Calculated properties

## trigonal ordered Ga0.5Al0.5P (P3m1)
G₀W₀@r2SCAN (with r2SCAN's spin-orbit coupling added) results
calculated minimum direct band gap (G0W0+SOC): 2.67 eV
lowest direct bandgap relative to the fundamental bandgap (one-shot GW with spin-orbit interaction): 0.21 eV

## monoclinic In6Te11Se4 (Cm)
G₀W₀@r2SCAN (with r2SCAN's spin-orbit coupling added) results
calculated minimum direct band gap (G0W0+SOC): 1.79 eV
lowest direct bandgap relative to the fundamental bandgap (one-shot GW with spin-orbit interaction): 0.10 eV

## monoclinic HfTaONSe2 (P2_1)
G₀W₀@r2SCAN (with r2SCAN's spin-orbit coupling added) results
calculated minimum direct band gap (G0W0+SOC): 2.62 eV
lowest direct bandgap relative to the fundamental bandgap (one-shot GW with spin-orbit interaction): 0.37 eV

## orthorhombic Cs2Zn3Se4 (Ibam)
G₀W₀@r2SCAN (with r2SCAN's spin-orbit coupling added) results
calculated minimum direct band gap (G0W0+SOC): 3.65 eV
lowest direct bandgap relative to the fundamental bandgap (one-shot GW with spin-orbit interaction): 0.00 eV

## tetragonal ordered In0.5Al0.5Sb (P-4m2)
G₀W₀@r2SCAN (with r2SCAN's spin-orbit coupling added) results
calculated minimum direct band gap (G0W0+SOC): 1.17 eV
lowest direct bandgap relative to the fundamental bandgap (one-shot GW with spin-orbit interaction): 0.00 eV

## rhombohedral LiNbO2 (R3m)
G₀W₀@r2SCAN (with r2SCAN's spin-orbit coupling added) results
calculated minimum direct band gap (G0W0+SOC): 2.41 eV
lowest direct bandgap relative to the fundamental bandgap (one-shot GW with spin-orbit interaction): 0.00 eV

## 3R-MoS2
G₀W₀@r2SCAN (with r2SCAN's spin-orbit coupling added) results
calculated minimum direct band gap (G0W0+SOC): 2.02 eV
lowest direct bandgap relative to the fundamental bandgap (one-shot GW with spin-orbit interaction): 0.65 eV

## cubic MgS (F-43m)
G₀W₀@r2SCAN results
calculated minimum direct band gap (G0W0+SOC): 5.59 eV
lowest direct bandgap relative to the fundamental bandgap (one-shot GW with spin-orbit interaction): 0.00 eV

## Ra4ZrTi2SnO12 (P63mc)
G₀W₀@r2SCAN (with r2SCAN's spin-orbit coupling added) results
calculated minimum direct band gap (G0W0+SOC): 4.68 eV
lowest direct bandgap relative to the fundamental bandgap (one-shot GW with spin-orbit interaction): 0.00 eV

## Mg3Be2O2N2 (R-3m)
G₀W₀@r2SCAN results
calculated minimum direct band gap (G0W0+SOC): 6.29 eV
lowest direct bandgap relative to the fundamental bandgap (one-shot GW with spin-orbit interaction): 0.00 eV

## MgZn2BeTe4 (I-4)
G₀W₀@r2SCAN (with r2SCAN's spin-orbit coupling added) results
calculated minimum direct band gap (G0W0+SOC): 2.97 eV
lowest direct bandgap relative to the fundamental bandgap (one-shot GW with spin-orbit interaction): 0.00 eV

## MgCdTe2 (R3m)
G₀W₀@r2SCAN (with r2SCAN's spin-orbit coupling added) results
calculated minimum direct band gap (G0W0+SOC): 2.40 eV
lowest direct bandgap relative to the fundamental bandgap (one-shot GW with spin-orbit interaction): 0.00 eV

## rhombohedral Cd2P2Se6 (R-3)
G₀W₀@r2SCAN (with r2SCAN's spin-orbit coupling added) results
calculated minimum direct band gap (G0W0+SOC): 2.41 eV
lowest direct bandgap relative to the fundamental bandgap (one-shot GW with spin-orbit interaction): 0.10 eV

## rhombohedral Na2Li2SrBi2 (R-3m)
G₀W₀@r2SCAN (with r2SCAN's spin-orbit coupling added) results
calculated minimum direct band gap (G0W0+SOC): 1.03 eV
lowest direct bandgap relative to the fundamental bandgap (one-shot GW with spin-orbit interaction): 0.02 eV

## cubic BaI2 (Fm-3m)
G₀W₀@r2SCAN (with r2SCAN's spin-orbit coupling added) results
calculated minimum direct band gap (G0W0+SOC): 5.68 eV
lowest direct bandgap relative to the fundamental bandgap (one-shot GW with spin-orbit interaction): 0.00 eV

## trigonal ordered CdTe0.25S0.75 (P3m1)
G₀W₀@r2SCAN (with r2SCAN's spin-orbit coupling added) results
calculated minimum direct band gap (G0W0+SOC): 0.77 eV
lowest direct bandgap relative to the fundamental bandgap (one-shot GW with spin-orbit interaction): 0.00 eV